formula; space group; system; theory; remark; result
Ta-Ir-Ru-Al compound Ta3IrRu3Al; No. 107; -; PBEsol; doubtful: the cell and its end members may not have kept one structure; mixing energy relative to Ta3Ru4Al and Ta3Ir4Al in the P4/mmm structure 32.13 meV atom⁻¹
Pd-Zn-Bi compound Pd6ZnBi; No. 123; neutral Zn-site vacancy (V_Zn), pure-element reservoirs, 32-atom supercell; vdW-DF3-opt2; doubtful: it includes the strain energy of another functional's geometry; formation energy E_f 2.83 eV
strontium titanium fluoride (SrTiF6); -; film with its surfaces parallel to the (110) planes, thickness: approx. 9 Å, indexing: ordered cell, substitution: Cl for outermost F; HISS; -; theoretical direct band gap 2.411 eV
yttrium zirconium nitride (YZr4N4); No. 87; (001) slab, 9.1 Å thick layer; LDA; -; electron work function 2.81 eV